Computed values

PET-OMAD-S (machine-learned potential) run on Ba2BiI in R-3m, rhombohedral (remark: without LO-TO splitting) finished: top zone-centre optical mode = 95 cm⁻¹
PBEsol run on LuTaN2O in Ima2, orthorhombic (remark: without LO-TO splitting) finished: top zone-centre optical mode = 911 cm⁻¹